| formula | space group | case | theory | remark | result |
|---|---|---|---|---|---|
| Fe$_2$Co$_2$Pd$_4$As$_3$P | Fmm2 | - | DFT-HSE06 | - | electronic density of states near the Fermi level (within about 0.4 eV) 0.397 states/eV per atom |
| W$_2$Ru$_3$Co$_3$ | P$\bar{6}$m2 | neutral Co vacancy, 24-atom supercell | DFT-HSE06 | - | electronic density of states near the Fermi level (within about 0.4 eV) 0.489 states/eV per atom |
| La$_4$Y$_2$Sb$_3$P | Amm2 | - | DFT-r2SCAN | - | electronic density of states near the Fermi level (within about 0.4 eV) 0.774 states/eV per atom; E$_{mix}$ (ref. La$_2$YSb$_2$ and La$_2$YP$_2$, both P4/mbm) 19.44 meV/atom |
| BaSrMn$_2$O$_5$ | P4/mmm | neutral O vacancy (site 1 of 2), 36-atom supercell | DFT-PBEsol | not the ground state | electronic density of states near the Fermi level (within about 0.4 eV) 0.255 states/eV per atom; spin polarization near the Fermi level 23.53 %; M$_{tot}$ per cell 29.87 μ_B; maximum spin magnetic moment on a single atom 3.203 μ_B |